Calculated properties

## BaSi2 (barium disilicide) (P6/mmm, hexagonal), Cr_Si, substituted fraction x = 1/24
GGA-PBEsol results
remark: doubtful
substitution energy: 1.02 eV

## LaScGa2 (P4/mmm, tetragonal), Hf_La, substituted fraction x = 1/8
GGA-PBEsol results
substitution energy: 1.21 eV